DFT results

DFT (r2SCAN) run on Sc4Co2NiIr (R-3m, No. 166) finished: V_zz(Co) = -0.25 ×10²¹ V/m², quadrupole asymmetry parameter for cobalt = 0.00, absolute value of eQV_zz/h at the cobalt nucleus = 2.56 MHz, highest pure quadrupole resonance frequency of cobalt = 0.548 MHz, V_zz(Ni) = -0.05 ×10²¹ V/m², quadrupole asymmetry parameter for nickel = 0.00
DFT (r2SCAN) run on Ti2Co3Ni3 (Pmmm, No. 47) finished: V_zz(Ti) = 0.05 ×10²¹ V/m², quadrupole asymmetry parameter for titanium = 0.72, absolute value of eQV_zz/h at the titanium nucleus = 0.300 MHz, highest pure quadrupole resonance frequency of titanium = 0.061 MHz
DFT (r2SCAN) run on Cu2Au4Zn3 (C2/m, No. 12) finished: V_zz(Cu) = 2.20 ×10²¹ V/m², quadrupole asymmetry parameter for copper = 0.60, absolute value of eQV_zz/h at the copper nucleus = 11.7 MHz, highest pure quadrupole resonance frequency of copper = 6.18 MHz
DFT (r2SCAN) run on La2Y3Co (P-1, No. 2) finished: V_zz(Co) = -4.29 ×10²¹ V/m², quadrupole asymmetry parameter for cobalt = 0.84, absolute value of eQV_zz/h at the cobalt nucleus = 43.6 MHz, highest pure quadrupole resonance frequency of cobalt = 8.63 MHz